First-principles data

At the harmonic transition-state theory on r2SCAN+rVV10//rev-vdW-DF2 level, the elementary step CH3OH* → CH3O* + H* on C6H6-covered Mo(321) with 1.2 preadsorbed C6H6 per nm² (cell cross-section 1.67 nm^2) (remark: the same calculation in rev-vdW-DF2 missed its lab check on clean surfaces' barriers) shows a log10 of the forward rate constant in s⁻¹ (200 °C) of 10.9, a log10 of the forward rate constant in s⁻¹ (300 °C) of 11.3, a log10 of the forward rate constant in s⁻¹ (400 °C) of 11.6 and a log10 of the backward rate constant in s⁻¹ (300 °C, per site at unit coverages) of -6.9.
According to harmonic transition-state theory on RPBE//rev-vdW-DF2, the reaction Ru(cymene)(chd)* → Ru(chd)* + cymene* on Ru(10-15) (chd: 1,3-cyclohexadiene, cymene: p-cymene) (remark: an adsorbate's ring lies on the surface, and has nearly left its metal; the barrier may be too low, as DFT didn't follow the whole path) has a log10 of the forward rate constant in s⁻¹ (200 °C) of 4.8, a log10 of the forward rate constant in s⁻¹ (300 °C) of 6.2 and a log10 of the forward rate constant in s⁻¹ (400 °C) of 7.2.
According to harmonic transition-state theory on RPBE//rev-vdW-DF2, the reaction Ir(C2H4)2(Cp)* → Ir(C2H4)(Cp)* + C2H4* on Ir(100) has a log10 of the forward rate constant in s⁻¹ (200 °C) of 0.6, a log10 of the forward rate constant in s⁻¹ (300 °C) of 3.1, a log10 of the forward rate constant in s⁻¹ (400 °C) of 4.9 and a log10 of the reaction probability per collision from the gas (300 °C) of -15.2.
At the harmonic transition-state theory on rev-vdW-DF2 level, the reaction Rh(cod)(Cp)* → Rh(Cp)* + cod* on Rh(211) precovered with 1.1 (Cp) per nm² (1.78 nm² cell, cod: 1,5-cyclooctadiene) (remark: this method missed its lab check on clean surfaces' barriers; an adsorbate's ring lies on the surface, and has nearly left its metal; DFT didn't follow the whole path; may be too fast, as any rise to the separated fragments isn't counted) shows a log10 of the forward rate constant in s⁻¹ (200 °C) of 7.6, a log10 of the forward rate constant in s⁻¹ (300 °C) of 8.7 and a log10 of the forward rate constant in s⁻¹ (400 °C) of 9.5.